DFT results

crystal & symmetry & system & functional & result \\
\hline
α-quartz SiO2 & P3121 & (0001) surface, 9.1 Å film & PBEsol & mean distance to the nearest neighbour 1.593 Å; distance between the film's outermost nuclei 8.165 Å; shortest distance between two atoms 1.520 Å \\
Fe5Co4Ni & P4/mmm & - & PBEsol & density of states within about 0.2 eV of the Fermi level 0.955 states/eV per atom; spin polarisation near the Fermi level -70.55 %; largest spin moment on one atom 2.738 μB \\